Calculations on HfFeSi₂ (Immm) with r2SCAN yield a calculated density of 8.63 g/cm3, an energy relative to competing phases of 2 meV atom⁻¹, a cohesive energy of the solid of 5.67 eV/atom and a density of states at the Fermi energy of 0.40 per eV per atom.
With r²SCAN+rVV10, we obtain for Ba₂CrSbO₆ (P-6m2) a calculated density of 6.49 g/cm3, an energy relative to competing phases of 23 meV atom⁻¹ and a cohesive energy of the solid of 5.39 eV/atom.
Calculations on YNb₃O₆ (P6₃22) with PBE yield a calculated density of 5.95 g/cm3, an energy relative to competing phases of -36 meV atom⁻¹ and a cohesive energy of the solid of 7.13 eV/atom.
Calculations on NaYPb (F-43m) with r2SCAN yield a calculated density of 5.45 g/cm3, an energy relative to competing phases of 148 meV atom⁻¹ and a cohesive energy of the solid of 3.05 eV/atom.
Calculations on Lu₃Pt₂AuIn₃ (P-62m) (spin-restricted) with r2SCAN yield a calculated density of 12.79 g/cm3, a cohesive energy of the solid of 4.88 eV/atom and a density of states at the Fermi energy of 0.42 per eV per atom.
With r2SCAN, we obtain for alpha-PbF2 (Pnma) a calculated density of 8.62 g/cm3, an energy relative to competing phases of 76 meV atom⁻¹ and a cohesive energy of the solid of 4.01 eV/atom. Experiment gives it a density of 8.445 g/cm³ (orthorhombic) and a cohesive energy of 244.2 kcal/mol (PbCl2 type).
With r²SCAN+rVV10, we obtain for VO₂(OH) (P2₁2₁2₁) a calculated density of 3.10 g/cm3, an energy relative to competing phases of 4 meV atom⁻¹ and a cohesive energy of the solid of 5.23 eV/atom.
Calculations on K₄BeP₂ (I4/mmm) with r²SCAN+rVV10 yield a calculated density of 1.49 g/cm3 and a cohesive energy of the solid of 2.51 eV/atom.